Computed values

compound & functional & remark & helper's saddle energy on nitride [eV] & helper's share of the nitride's rate & helper's saddle energy on oxide [eV] & log10 of the selectivity for nitride \\
\hline
HF in the presence of trifluoroacetic acid (TFA) at 270 °C and 3000 Pa & PBE-D3 & the pressure is the additive's, beside 1,000 Pa of HF & -0.64 & 0.65 & 0.03 & 3.18 \\